DFT results

[DFT-r2SCAN] 4H-SiC:Se (P63mc, [Se] = 1.3×10²¹ cm⁻³, 2.78% of Si sites), periodic array of neutral dopants, site beside 4 C (quasi-cubic), at the undoped r2SCAN lattice, second-lowest competing form, moved to the site beside 4 C (hexagonal), site symmetry 3m (remark: not checked against measurements): energy relative to the preferred form with site symmetry 3m = 0.20 eV, mean nearest-neighbor distance of Se = 2.091 Å, shortest nearest-neighbor distance of Se = 1.950 Å, longest nearest-neighbor distance of Se = 2.516 Å, displacement of Se from the lattice site = 0.55 Å